First-principles data

Compound; Case; Functional; Remark; Result
N vacancy with added Cl near the Si2N2O/Si(001) interface; located in Si, interface 1 at a distance of 0.2 Å; r²SCAN; "one site in one model; the same calculation in HSE06 missed its lab check"; "thermodynamic charge-state transition energy (+2/+1) from the top of the silicon valence band 0.00 eV; thermodynamic charge-state transition energy (+1/0) from the top of the silicon valence band 0.47 eV"
a Si dangling bond (backed by three Si) with B in place of the Si near the interface of Al2O3 on Si(001); 0.9 Å into the Si from interface 1, the upper (001) face of Si against Al2O3; r²SCAN; "one site in one model; the same calculation in HSE06 missed its lab check"; thermodynamic charge-state transition energy (0/-1) from the top of the silicon valence band 0.53 eV
interstitial Cu near the interface of SiO2 on Si(001) (model 2); 2.7 Å into the Si from interface 1, bonded to 1 O + 6 Si at charge +1, bonded to 1 O + 1 Si at charge -1; HSE06; "one site in one model; includes a wider rearrangement of the stack; its depth differs with its charge"; "thermodynamic charge-state transition energy (+1/-1) from the top of the silicon valence band 0.96 eV; distance of the (+1/-1) trap level below EC of Si 0.17 eV; trap energy ET − EV for the +1/-1 transition, with respect to the a-SiO2 valence band 4.71 eV; (+1/-1) charge transition level below the CBM of amorphous SiO2 2.76 eV"
silicon vacancy close to the Si(001)/HfO2 interface; 3.0 Å into the Si from interface 2, the lower (001) face of Si against HfO2, at a site bonded to 4 Si; r²SCAN; "one site in one model; one charge is only metastable; a nearby site is lower; a lower state of another sort isn't counted; not converged with the cell's size; the same calculation in HSE06 missed its lab check"; thermodynamic charge-state transition energy (+2/+1) from the top of the silicon valence band -0.28 eV
an O vacancy near the interface of Hf0.5Zr0.5O2/SiO2 on Si(001); 0.1 Å into the amorphous SiO2 from interface 2, the first interface of SiO2 with Hf0.5Zr0.5O2, at a site bonded to 1 Hf + 1 Si + 1 Zr; TASK; "one site in one model; not converged with the cell's size; the same calculation in HSE06 missed its lab check"; thermodynamic charge-state transition energy (+2/+1) from the top of the silicon valence band 0.87 eV
O-vacancy defect near the interface between HfSiO4 and Si(001); depth 0.7 Å in the amorphous HfSiO4 from interface 2, the bottom (001) face of Si against HfSiO4, site with 2 Hf + 1 Si neighbours; r²SCAN; "one site in one model; one charge is only metastable; not converged with the cell's size; a lower structure may be missing; the same calculation in HSE06 missed its lab check"; "thermodynamic charge-state transition energy (+2/+1) from the top of the silicon valence band -0.15 eV; thermodynamic charge-state transition energy (+2/0) from the top of the silicon valence band -0.27 eV"
interfacial N-vacancy–OH complex at the Si3N4/Si(001) heterojunction; located in Si, interface 1 at a distance of 0.1 Å; HISS; "one site in one model; a metastable level in HSE06; the passivant doesn't stay bonded at the defect; the same calculation in HSE06 missed its lab check"; thermodynamic charge-state transition energy (+2/+1) from the top of the silicon valence band 0.44 eV
V_Si(H)_3 complex in the near-interface region of Si4O5N2 on Si(001); located in Si, interface 1 at a distance of 1.0 Å; HISS; "one site in one model; one charge is only metastable; includes a wider rearrangement of the stack; its depth differs with its charge; the same calculation in HSE06 missed its lab check"; thermodynamic charge-state transition energy (+3/+2) from the top of the silicon valence band -1.19 eV